{"compound": "Ca2Ni3ZnSi4", "space_group": "No. 21", "method": "DFT-LDA", "mean density of states in a window of roughly ±0.4 eV centred on E_F [states/eV per atom]": 0.444}
{"compound": "D019 Fe3Ga", "space_group": "No. 194", "system": "silicon substituting for iron, 1-in-18 replacement", "method": "HISS", "mean density of states in a window of roughly ±0.4 eV centred on E_F [states/eV per atom]": 0.259, "spin polarization around the Fermi energy [%]": -17.25, "net μ_spin per cell [μ_B]": 48.82, "largest local magnetic moment (spin contribution) [μ_B]": 3.107}
{"compound": "CrPt", "space_group": "No. 123", "method": "HSE06 hybrid DFT", "mean density of states in a window of roughly ±0.4 eV centred on E_F [states/eV per atom]": 0.607, "spin polarization around the Fermi energy [%]": 34.03, "largest local magnetic moment (spin contribution) [μ_B]": 3.103, "lab value": "CrPt (CuAuI type, P4/mmm): ordered moment = 2.24 μB (for Cr, 300 K, atomically ordered)"}
{"compound": "Ti4MoSi3", "space_group": "Cmmm", "method": "GGA-PBEsol", "mean density of states in a window of roughly ±0.4 eV centred on E_F [states/eV per atom]": 0.793}
{"compound": "FePt2Pd2Ni3", "space_group": "No. 10", "method": "HSE06 hybrid DFT", "mean density of states in a window of roughly ±0.4 eV centred on E_F [states/eV per atom]": 0.287, "spin polarization around the Fermi energy [%]": -5.09, "largest local magnetic moment (spin contribution) [μ_B]": 3.580}
{"compound": "ordered HfSe1.5Te0.5", "space_group": "No. 12", "method": "r2SCAN meta-GGA", "mean density of states in a window of roughly ±0.4 eV centred on E_F [states/eV per atom]": 0.124}
{"compound": "MnGaGe", "space_group": "No. 129", "system": "mercury substituting for gallium, 1-in-8 replacement", "method": "r2SCAN meta-GGA", "mean density of states in a window of roughly ±0.4 eV centred on E_F [states/eV per atom]": 0.416, "spin polarization around the Fermi energy [%]": -24.57, "net μ_spin per cell [μ_B]": 27.12, "largest local magnetic moment (spin contribution) [μ_B]": 3.607}
{"compound": "HfRuCoAl", "space_group": "No. 216", "system": "tin substituting for aluminum, 1-in-8 replacement", "method": "GGA-PBEsol", "mean density of states in a window of roughly ±0.4 eV centred on E_F [states/eV per atom]": 0.375}